At the rVV10 level, ZrTe (P4/nmm) (+1.2% biaxial strain in the (001) plane) shows an E_strain of 4.308 meV per atom and a half-trace of the in-plane stress tensor (compression negative) of 2.132 GPa.